Calculated properties

Formula & Space group & Theory & Result \\
\hline
YScS2 & R3m & r²SCAN & field gradient Vzz (Y) -0.54 ×10²¹ V/m²; field gradient's asymmetry (Y) 0.00; field gradient Vzz (Sc) -0.52 ×10²¹ V/m²; field gradient's asymmetry (Sc) 0.00; quadrupole coupling size (Sc) 2.77 MHz; highest NQR line (Sc) 0.593 MHz \\
RbMgPuTe3 & P21/m & r2SCAN+rVV10 & field gradient Vzz (Rb) 1.23 ×10²¹ V/m²; field gradient's asymmetry (Rb) 0.63; quadrupole coupling size (Rb) 3.98 MHz; highest NQR line (Rb) 2.12 MHz; field gradient Vzz (Mg) -0.64 ×10²¹ V/m²; field gradient's asymmetry (Mg) 0.86 \\